Calculated properties

BaSc2O4 (Cmcm) by DFT-r2SCAN -> Ba 5p orbital occupancy per atom 5.9, occupied Ba 5p band center relative to the valence band maximum -10.33 eV, Sc 3d orbital occupancy per atom 1.2, occupied Sc 3d band center relative to the valence band maximum -2.20 eV, O 2p orbital occupancy per atom 5.1, occupied O 2p band center relative to the valence band maximum -1.71 eV
Ti$_{2}$Pd$_{8}$As (Immm, no. 71) by DFT-r2SCAN -> As 4p orbital occupancy per atom 3.5, occupied As 4p band centre relative to E$_{F}$ -5.13 eV
C$_{7}$H$_{5}$FeNO$_{5}$ (P2$_{1}$/c, no. 14) by r²SCAN+rVV10 -> C 2p orbital occupancy per atom 2.3, occupied C 2p band center relative to the valence band maximum -7.06 eV, O 2p orbital occupancy per atom 4.8, occupied O 2p band center relative to the valence band maximum -5.97 eV
Sc2FeAu (P4/mmm) by DFT-r2SCAN -> Sc 3d orbital occupancy per atom 1.9, occupied Sc 3d band centre relative to E$_{F}$ -1.78 eV, Fe 3d orbital occupancy per atom 6.9, occupied Fe 3d band centre relative to E$_{F}$ -1.83 eV, Au 5d orbital occupancy per atom 9.6, occupied Au 5d band centre relative to E$_{F}$ -5.30 eV
Ag4InGa2 (P1) by DFT-r2SCAN -> Ga 4s orbital occupancy per atom 1.3, occupied Ga 4s band centre relative to E$_{F}$ -6.26 eV, Ga 4p orbital occupancy per atom 2.3, occupied Ga 4p band centre relative to E$_{F}$ -3.67 eV
BaMg$_{6}$Zn$_{3}$ (P2$_{1}$/m, no. 11) by DFT-r2SCAN -> Ba 5p orbital occupancy per atom 6.0, occupied Ba 5p band centre relative to E$_{F}$ -13.86 eV, Zn 3d orbital occupancy per atom 10, occupied Zn 3d band centre relative to E$_{F}$ -7.45 eV
KNaMnSe3 (P-1) by r²SCAN+rVV10 -> K 3p orbital occupancy per atom 6.0, occupied K 3p band centre relative to E$_{F}$ -13.65 eV, Mn 3d orbital occupancy per atom 5.4, occupied Mn 3d band centre relative to E$_{F}$ -3.11 eV, Se 4p orbital occupancy per atom 4.8, occupied Se 4p band centre relative to E$_{F}$ -2.23 eV
Ba$_{3}$Er$_{2}$O$_{5}$Cl$_{2}$ (I4/mmm, no. 139) by DFT-r2SCAN -> Ba 5p orbital occupancy per atom 5.9, occupied Ba 5p band center relative to the valence band maximum -11.17 eV, Er 5d orbital occupancy per atom 1.4, occupied Er 5d band center relative to the valence band maximum -1.93 eV, O 2p orbital occupancy per atom 5.1, occupied O 2p band center relative to the valence band maximum -1.23 eV
Tutton salt (NH$_{4}$)$_{2}$Be$_{2}$NiF$_{8}$·6H$_{2}$O by r²SCAN+U+rVV10 -> O 2p orbital occupancy per atom 5.1, occupied O 2p band center relative to the valence band maximum -3.97 eV, F 2p orbital occupancy per atom 5.6, occupied F 2p band center relative to the valence band maximum -3.25 eV
CaIn2Ga (P4/mmm) by DFT-r2SCAN -> In 5s orbital occupancy per atom 1.3, occupied In 5s band centre relative to E$_{F}$ -5.18 eV, In 5p orbital occupancy per atom 2.1, occupied In 5p band centre relative to E$_{F}$ -2.86 eV, Ga 4s orbital occupancy per atom 1.4, occupied Ga 4s band centre relative to E$_{F}$ -5.52 eV
Cu$_{2}$PS$_{5}$ (P1, no. 1) by r²SCAN+rVV10 -> Cu 3d orbital occupancy per atom 9.6, occupied Cu 3d band center relative to the valence band maximum -2.24 eV, P 3p orbital occupancy per atom 2.8, S 3p orbital occupancy per atom 4.5, occupied S 3p band center relative to the valence band maximum -3.64 eV
Ti3Ru2Zn (P4/mmm) by DFT-r2SCAN -> Ti 3d orbital occupancy per atom 2.9, occupied Ti 3d band centre relative to E$_{F}$ -2.31 eV, Ru 4d orbital occupancy per atom 7.4, occupied Ru 4d band centre relative to E$_{F}$ -3.08 eV, Zn 3d orbital occupancy per atom 9.9, occupied Zn 3d band centre relative to E$_{F}$ -7.37 eV